Q: What does r²SCAN give for Ti2NbPd (No. 123)?
A: The magnetic moment is 0.0 Bohr magnetons per atom.

Task: estimate the r2SCAN+rVV10 result for BiIn2Se4I (No. 62).
Answer: magnetic moment 0.0 Bohr magnetons per atom

Task: estimate the r²SCAN result for RbAg3Te2 (C2/m).
Answer: magnetic moment 0.0 Bohr magnetons per atom

Task: estimate the r2SCAN+rVV10 result for (SeOF3)(AsF6) (Pnma).
Answer: magnetic moment 0.0 Bohr magnetons per atom

Q: What does r2SCANh give for Mg2PN3 (Cmc21)?
A: The magnetic moment is 0.0 Bohr magnetons per atom.

Q: What does r2SCAN+U give for Zn2VO4 (No. 74)?
A: The magnetic moment is 0.0 Bohr magnetons per atom.

Task: estimate the r²SCAN result for AuCu3-type YSn3 (Pm-3m).
Answer: magnetic moment 0.0 Bohr magnetons per atom

Q: What does r²SCAN give for Pd4InAs3 (No. 44)?
A: The magnetic moment is 0.0 Bohr magnetons per atom.